Formula & Symmetry & Method & C33 [GPa] & C44 [GPa] & ν_VRH & Polycrystalline P-wave velocity [km s⁻¹] & Shear sound speed (polycrystalline) [km s⁻¹] & Elastic Debye temperature θD [K] \\
\hline
Ba5Ag & P4/mmm & DFT-PBEsol & 16.59 & 8.11 & 0.307 & 2.003 & 1.056 & 96.22 \\